First-principles data

B6AsP2Sb3 (P31m) by PBEsol -> energy of mixing from B2PSb and B2AsSb in the P3m1 structure -5.375 meV/atom